[DFT-r2SCAN] Co3TaTi2 in Cm: density of states within about 0.4 eV of the Fermi level = 0.879 states/eV per atom
[DFT-PBEsol] KCo2Mg9 in P6/mmm: density of states within about 0.4 eV of the Fermi level = 0.714 states/eV per atom, spin polarisation near the Fermi level = -2.95 %, largest spin moment on one atom = 0.126 μB
[PBE+D3(BJ)] SnTi2MoS8 in P3m1: density of states within about 0.4 eV of the Fermi level = 0.270 states/eV per atom
[DFT-PBEsol] NiCoSi4 in C2/m: density of states within about 0.4 eV of the Fermi level = 0.183 states/eV per atom
[DFT (LDA)] pyrite-type PtSb2 in Pa-3, +3% biaxial strain in the (001) plane: density of states within about 0.4 eV of the Fermi level = 0.250 states/eV per atom
[SCAN] Nb3HfSi2C6 in P3m1: density of states within about 0.4 eV of the Fermi level = 0.247 states/eV per atom
[rVV10] Ni11Ge2Te4 in P4mm, at 2 GPa: density of states within about 0.4 eV of the Fermi level = 0.710 states/eV per atom
[DFT-PBEsol] Co8NbAl2W in P3m1: density of states within about 0.4 eV of the Fermi level = 1.205 states/eV per atom, spin polarisation near the Fermi level = -10.53 %, largest spin moment on one atom = 0.473 μB
[PBE+D3(BJ)] GaSiGe2 in P2 (remark: doubtful): density of states within about 0.4 eV of the Fermi level = 0.334 states/eV per atom
[DFT (LDA)] Pb6C5Ge in P3m1 (remark: doubtful: the average over energy may be far from the value at the Fermi level itself, and can even change the other way): density of states within about 0.4 eV of the Fermi level = 0.197 states/eV per atom
[DFT-PBE] Fe4RuPd in Cmme, +1.2% biaxial strain in the (001) plane: density of states within about 0.4 eV of the Fermi level = 0.984 states/eV per atom, spin polarisation near the Fermi level = -16.02 %, largest spin moment on one atom = 2.764 μB, mean in-plane stress, positive in tension = 3.800 GPa
[DFT (LDA)] PtNi3Si4 in Pmc21, +2% uniaxial strain along [100]: density of states within about 0.4 eV of the Fermi level = 0.268 states/eV per atom
[DFT-PBE] Ti8Al4CN3 in P2/m (remark: doubtful: the average over energy may be far from the value at the Fermi level itself, and can even change the other way): density of states within about 0.4 eV of the Fermi level = 0.446 states/eV per atom
[GFN1-xTB (tight binding)] Mo3VS7Se in Cm, +2.25% shear strain between [001] and [010]: density of states within about 0.4 eV of the Fermi level = 0.409 states/eV per atom
[DFT-PBE] alpha-Bi (remark: doubtful): density of states within about 0.4 eV of the Fermi level = 0.165 states/eV per atom
[WC] MoW5N6 in Pmm2, +2.25% shear strain between [010] and [001]: density of states within about 0.4 eV of the Fermi level = 0.468 states/eV per atom